DFT results

According to r2SCAN, a freestanding nanowire (growth direction [111], diameter 0.99 nm) of copper (Cu) [Fm-3m, #225] (42 atoms/cell) (remark: not checked against measurements) has an E − E_bulk per atom at 0 K of 0.560 eV atom⁻¹ and an excess energy per unit nominal surface area at 0 K of 1.95 J/m². According to r2SCAN+rVV10, HfO2:(Gd,Ta) in the polar Pca2₁ phase, on 12.5% and 12.5% of cation sites respectively (no applied stress, random alloy modelled by one Hf24Gd4Ta4O64 SQS, single-domain, axis convention: 1 the longest axis, 3 parallel to P on the fluorite-referenced branch) (remark: not checked against measurements) has a piezoelectric constant e33 of -1.71 C m⁻², a piezoelectric constant e31 of -1.91 C m⁻², a piezoelectric constant e32 of -1.59 C m⁻², a piezoelectric constant e15 of -0.28 C m⁻² and a piezoelectric constant e24 of 0.73 C m⁻². According to transition-state theory on rev-vdW-DF2//r2SCAN+rVV10, the reaction Hf(NEtMe)4 → C12H31HfN4* + H* (by C-H scission; Hf(NEtMe)4 = tetrakis(ethylmethylamido)hafnium) at a full inhibitor layer of 3-hexyne (bound by hexyne → C6H9* + ½ H2; 3.4 per nm²) on clean (110) surface of tungsten (A = 1.48 nm², P = 10 Pa) (remark: not checked against measurements; with estimated vibrations) has an Arrhenius activation energy for reaction from the adsorbed state (250 °C) of 1.97 eV, a log10 of the forward rate constant from the adsorbed state (s⁻¹) at 250 °C of -9.5, a log10 k_r (reverse reaction, k_r in s⁻¹) at 250 °C of 5.8 and a log10 of the reactive uptake coefficient at 250 °C of -24.1. At the r2SCAN level, a Ga atom (bonded to 5 O; 3.64 Å from the defect) at an O vacancy (charge 0; the missing O was bonded to 1 In, 1 Ga and 2 Zn; nearest metals Zn at 1.6 Å, Ga at 1.8 Å, Zn at 1.8 Å, In at 2.9 Å and Zn at 3.4 Å) in a-InGaZnO (In:Ga:Zn = 2:1:2) (remark: not checked against measurements; a learned potential made the glass; with the core hole its sign may differ) shows a Ga 1s XPS binding energy shift (initial-state approximation) referenced to the mean of all Ga sites in the defect-free film of 0.29 eV and a Ga 1s binding energy shift without final-state effects, relative to the same atom in the absence of the defect of 0.04 eV. At the HSE06 (partly with r2SCAN force constants) + T-matrix and Boltzmann transport level, a Li atom occupying a Hf lattice site in monoclinic hafnium(IV) oxide [P21/c, #14] (charge state -3, free-carrier scattering neglected, defect concentration 1 × 10²⁰ cm⁻³) (remark: the same calculation in r2SCAN missed its lab check on dopants that give free carriers; the defect's scattering is probably a little low; the host's anharmonic force constants fit less well than usual; rough, as an atom is too loosely held to be harmonic) shows a mean phonon-defect scattering rate at 1.5 THz (force-constant perturbation only) of 48 ns⁻¹, a mean phonon-defect scattering rate at 2 THz (force-constant perturbation only) of 68 ns⁻¹, a mean phonon-defect scattering rate at 3 THz (force-constant perturbation only) of 87 ns⁻¹, a mean phonon-defect scattering rate at 4 THz (force-constant perturbation only) of 86 ns⁻¹, a mean phonon-defect scattering rate at 6 THz (force-constant perturbation only) of 110 ns⁻¹ and a mean phonon-defect scattering rate at 8 THz (force-constant perturbation only) of 110 ns⁻¹. According to r2SCAN, a Zn atom (bonded to 4 O; 3.86 Å from the defect) at an O vacancy (charge +2; the missing O was bonded to 2 Ga and 1 Zn; nearest metals Zn at 2.7 Å, Ga at 2.7 Å, Ga at 3.1 Å, Zn at 3.7 Å and Ga at 3.8 Å) in amorphous Ga-Zn oxide (Ga:Zn = 1:1) (remark: not checked against measurements; a learned potential made the glass; without the cell's charged background, about 0.2 eV higher per unit of positive charge; with the core hole its sign may differ) has a Zn 1s XPS binding energy shift (initial-state approximation) referenced to the mean of all Zn sites in the defect-free film of 0.15 eV and a Zn 1s binding energy shift without final-state effects, relative to the same atom in the absence of the defect of 0.08 eV. At the harmonic transition-state theory on RPBE//rev-vdW-DF2 level, the formation of surface-bound Al(CH3CH(CH2)CH3)Cl and CH3CH(CH2)CH3 species from adsorbed Al(CH3CH(CH2)CH3)2Cl on the (110) face of RhAl terminated by aluminum and rhodium shows a log₁₀(k_−1/s⁻¹), reverse step, per site with θ = 1 for each reacting adsorbate, T = 300 °C of 6.4 and a common logarithm of the reaction probability per molecule striking the surface from the gas at 300 °C of -7.2. According to LDA on r2SCAN+rVV10 geometries, a free-standing rutile (P42/mnm) GeO2(101) slab with 6 cation layers (1 adsorbed H2O per face in a 2×1 cell (46 Å²)) (remark: not checked against measurements) has a total energy minus the energies of bulk rutile (P42/mnm) and isolated H2O at 0 K of 301.4 meV per cation. According to r2SCAN, H at an interstitial site in wurtzite aluminium nitride (charge +1, atom: N with 1 H at 1.01 Å and 3 Al at 1.90 Å, 1.0 Å from the defect) has a ground-state Bader charge of N of -1.95 e and a change in N Bader charge relative to the perfect crystal of 0.45 e. According to PBEsol, a lone Pt ad-atom on Mo(110) (remark: the same calculation in r2SCAN+rVV10 missed its lab check on barriers) has an adatom migration barrier for hopping in the most favorable direction of 0.586 eV. At the PBE0-D3(BJ)//ωB97X-D3(BJ) level, electron-impact ion-pair formation from gas-phase FeO(OH) giving Fe(OH)⁺ and O⁻ (remark: not checked against measurements; a ground state's spin is unsure) shows a thermochemical threshold at 0 K of 10.62 eV. According to rev-vdW-DF2, the reaction Ni(dmap)2(g) + 2/3 Si3H8(g) → NiSi2(s) + 2 CH3N(CH3)CH2C(CH3)O(g) + 11/3 H2(g) (dmap: 1-dimethylamino-2-propoxide) (remark: this method missed its lab check, putting depositions too far uphill) has a reaction energy (electronic) of -0.52 eV, a Gibbs free energy of reaction at 200 °C and 1 bar partial pressure of each gas of -3.72 eV, a Gibbs free energy of reaction at 300 °C and 1 bar partial pressure of each gas of -4.30 eV and a Gibbs free energy of reaction at 400 °C and 1 bar partial pressure of each gas of -4.88 eV. At the DD-RSH-CAM level, an As atom occupying a N lattice site in wurtzite indium mononitride (remark: an unsure finite-size correction; not converged with the cell's size; this method missed its lab check on levels) shows a zero-phonon line (ZPL) for hole capture at q = 0 of 0.38 eV, a relaxation energy E_rel (hole capture, initial charge 0) of 0.21 eV, a ⟨ħω⟩ (h⁺ capture, initial q = 0) of 46 meV, a HR factor S, lower limit (h⁺ capture, charge state 0) of 4.6 and a classical barrier for nonradiative hole capture in charge state 0 of 0.03 eV. At the scalar-relativistic r2SCAN level, an isolated pair of neutral K and Kr atoms (lowest electronic state found, spin-unrestricted) shows a spin-squared expectation value ⟨S²⟩ at 3.25 Å of 0.75 and a spin-squared expectation value ⟨S²⟩ at 3.5 Å of 0.75. At the scalar-relativistic r2SCAN level, an isolated B⁰–I⁰ atom pair (I → B (at rest), vs. E_lab, classical scattering on the repulsive part of V(r), lowest state found) (remark: not checked against measurements) shows a S_n at 1274 eV of 545 eV Å², a S_n at 3822 eV of 881 eV Å², a S_n at 12740 eV of 1330 eV Å² and a S_n at 38219 eV of 1670 eV Å². According to RPBE//r2SCAN+rVV10, the reaction Mg(C5H5)2(g) + NH2* → NH(MgC5H5)* + C5H6(g) (exchange with a surface group; the two bonds swap partners) at a surface Ga atom on otherwise unpassivated In0.25Ga0.75N(10-10) surface (H* on an N next to the site, 1.39 nm² cell) (remark: not checked against measurements; a higher saddle may lie on the way; a lower path may exist; one random arrangement of the alloy; the saddle covers only a later part of the step) has an overall energy barrier including desorption (largest rise from any state to a later one) of 1.50 eV. At the DLPNO-CCSD(T)/CBS//B3LYP-D4 plus ωB97M-V/SMD solvation level, H2O + GeF(GeH3)3 → GeH4 + GeF(OH)(GeH3)2 (in water) (undissociated species, c = 1 mol/L, pure H2O as implicit solvent only) (remark: checked against only a few measurements) shows a Δ_rG(25 °C) of -6.3 kJ mol⁻¹. According to scalar-relativistic ωB97M-V, an isolated Sr⁰–Y⁰ atom pair (lowest electronic state found, head-on collision, vs. center-of-mass energy) (remark: not checked against measurements) has a r_min(E = 1000 eV) of 0.640 angstrom and a r_min(E = 3000 eV) of 0.4592 angstrom. At the r2SCAN+rVV10 level, the etch step (*Si)2(*SiH)Si(OH) + H2O(g) → (*Si)2Si(OH)2 + *SiH2 (H2O breaking the Si-Si dimer bond) on Si(100)-(2×1) surface with every surface dimer terminated by one H per atom (1.18 nm² slab cell) (remark: not checked against measurements) shows a pre-reaction adsorption energy, negative for a bound state of -0.46 eV and a reaction energy relative to the separated reactants of -1.12 eV. According to rev-vdW-DF2, adsorbed CH3CHCH2 on Si-terminated Mo3Si(110) has a ΔZPVE on adsorption of 0.03 eV, a Bader charge on the adsorbate (net) of -0.61 e, a work function change upon adsorption at one adsorbate per 1.35 nm² of -0.32 eV and a highest-frequency harmonic mode of the adsorbate of 3011 cm^-1. At the r2SCAN level, the O_i defect in a W(001)–orthorhombic Hf0.5Zr0.5O2–W(001) heterostructure (distance to the outermost electrode plane 1.9 Å, interface 1, sheet density 7.5×10¹³ cm⁻²) (remark: one site in one model; not checked against measurements) shows a formation energy with E_F at the electrode Fermi level, relative to O2 molecules of -5.08 eV. At the LDA level, gadolinium-doped wurtzite Ga0.75Sc0.25N (16.7% of cation sites) (stress-free, one Ga28Sc12Gd8N48 SQS, homogeneous ferroelectric reversal along the path through the layered-hexagonal nonpolar reference) (remark: the same calculation in r2SCAN+rVV10 missed its lab check; real films switch at far lower fields) shows an intrinsic coercive field from the maximum slope of the switching path, forward of 15.7 MV/cm and an E_c (intrinsic, max. path slope, backward) of 17.1 MV/cm. At the r2SCAN+rVV10 on rescaled rev-vdW-DF2 geometries level, one aluminum atom incorporated substitutionally on the titanium sublattice 4.2 Å beneath the C49-TiSi2(021) surface terminated by silicon (axes a < c < b) (remark: the same calculation in rev-vdW-DF2 missed its lab check on pure metals; the real surface would probably be partly covered by its own adatoms; reference state: metastable, as a structure with a displaced host atom lies lower) shows a segregation energy ΔE_seg referenced to a like site 4.5 Å beneath the surface (negative values favour this site) of 0.05 eV. According to HSE06, interstitial oxygen in an m-HfO2(001) stack contacted on both sides by Ti3AlC(001) electrodes (in the electrode, 4.1 Å from interface 1, 7.5×10¹³ cm⁻²) (remark: one site in one model; run without spin; not checked against measurements) has a formation energy with E_F at the electrode Fermi level, relative to O2 molecules of -3.99 eV. At the r2SCAN+rVV10 level, the Rh_n cluster (n = 2) on Si0.5Ge0.5(100)-(2×1) precovered with one H per dimerized surface atom (lowest-energy configuration found, surface reaction allowed) (remark: this method missed its lab check; an atom lies within the surface; it reacts with the surface, and a lower structure may well be missing) shows a binding energy per atom relative to isolated adatoms (positive = bound) of 0.07 eV, an energy per atom relative to the bulk metal of 1.02 eV and a binding energy per atom relative to free atoms (positive = bound) of 4.77 eV. At the rev-vdW-DF2//r2SCAN+rVV10 level, the reaction Al(CH3)* + 2 F* → Al vacancy + AlF2(CH3)(g) at a top Al atom (originally bonded to 4 F and 2 O) on amorphous AlOF (in a rebuilt form of the surface, 1.39 nm² cell) (remark: not checked against measurements; one site of one small amorphous model) shows an energy cost of releasing the etch product from the surface into the gas phase of 4.24 eV. According to r2SCAN, an O atom (neighbours Ga at 1.95 Å (which has 3 O), Ga at 1.97 Å (5 O), Ga at 2.00 Å (4 O), Ga at 2.10 Å (5 O); 2.22 Å from the defect) at an O vacancy (charge 0; the missing O was bonded to 3 Ga; nearest metals Ga at 1.6 Å, Ga at 1.6 Å, Ga at 1.9 Å, Ga at 3.4 Å and Ga at 3.5 Å) in Ga2O3 with an amorphous structure (remark: such values missed their lab check; a learned potential made the glass) has a C_Q(¹⁷O) of -3.36 MHz and a quadrupole asymmetry parameter η of 0.39. According to r2SCAN on r2SCAN+rVV10 geometries, a Cl atom (in Cl2Hf; bonded to Hf; one of 2 alike) of the adsorbed product of the step O-H* + O-HfCl3* → (O)2HfCl2* + HCl (earlier: HfCl4 binds at O-H and loses Cl as HCl) on OH-terminated amorphous InGaZnO4 (6.9 OH nm⁻²) (adsorbate coverage of 0.86 per nm²) (remark: one small patch, and a learned potential made the glass; the surface is metastable, as it has a lower form; the product may have lower forms) has a ground-state Bader charge of Cl of -0.66 e, a Cl Bader charge (core-hole state, incl. hole charge) of 0.10 e, a Bader electrons gained by the adsorbate upon core-hole creation (overestimates the charge transfer) of 0.22 and an initial-state Cl 2p3/2 CLS range over like atoms (max − min) of 0.28 eV. According to r2SCAN+rVV10 in VASP, SiF4 adsorbed on bare monoclinic ZrO2(-111) (coverage 0.75 per nm², intact) (remark: not checked against measurements; at best metastable, as a reacted form is lower in r2SCAN+rVV10) has an energy of adsorption, negative when adsorption is favorable of -2.01 eV. According to r2SCAN, a vacancy of Zr next to interstitial H in HfZrO4 [Pc] (polar orthorhombic phase, Hf and Zr in alternate (001) planes, charge -1, C1 symmetry) has a H-O bond distance at the defect site of 0.977 angstrom, a d(H···O) from the defect H to the closest acceptor it faces of 2.079 angstrom, an O-O bond distance at the defect site of 1.484 angstrom and a net integrated spin magnetization of 0 μ_B. According to PBE0-D3(BJ)//ωB97X-D3(BJ), the gas-phase reaction e + WSCl → WCl + S⁺ + 2e (remark: not checked against measurements) has a thermochemical threshold at 0 K of 15.87 eV. At the HSE06-D3(BJ)//r2SCAN+rVV10 level, the reaction O-H* + MoF6 → O-MoF5* + HF (first ligand exchange) on hydroxylated alpha-Al2O3 (0001) surface with 15.3 bridging OH groups per square nanometre (in-plane supercell area 1.37 nm²) (remark: not checked against measurements) shows an adsorption energy prior to reaction, negative for binding of -0.72 eV, a ΔE_rxn from the separated reactants to the separated products of -0.99 eV, a reaction energy excluding product desorption (separated reactants to adsorbed products) of -1.63 eV and an E_des (product) of 0.64 eV.